{"formula": "BiPbCs", "sg": "Imm2", "xc": "hybrid DFT (HSE06)", "calculated bandgap energy [eV]": 0.83}
{"formula": "SnHfO4", "sg": "P-4m2", "xc": "hybrid DFT (HSE06)", "V/N [Å³/atom]": 11.3}
{"formula": "cadmium germanium phosphide", "sg": "Pna21", "case": "gap: HSE06, wavelength: 589, thickness: 500", "xc": "r2SCAN+D4", "calculated Kane energy EP of the lowest direct interband transition [eV]": 3.99}
{"formula": "wurtzite zinc sulphide", "sg": "P63mc", "observed": "density = 4.09 g/cm³ (wurtzite 2H, X-ray density); ZnS (zinc blende, F-43m): cohesive energy = 609 kJ/mol", "xc": "DFT (r2SCAN)", "crystallographic density Dx [g/cm3]": 4.13, "E_hull (compound itself excluded from the hull) [meV per atom]": -597, "cohesive energy of the solid [eV atom⁻¹]": 3.19}